DFT results

Crystal & Symmetry & Case & Theory & Computed lowest direct bandgap [eV] & observed \\
\hline
zinc-blende ZnS & No. 216 & uniaxial strain ε = -1.6% along [111] & GW (G0W0@PBEsol) & 3.326 & unstrained ZnS (sphalerite, F-43m): band gap = 3.6 eV \\